First-principles data

| Formula | Symmetry | Method | Total magnetic moment per atom [Bohr magnetons per atom] |
|---|---|---|---|
| tetragonal Y₃Sb₂Te₃ | I4/mmm | r2SCAN+rVV10 | 0.00 |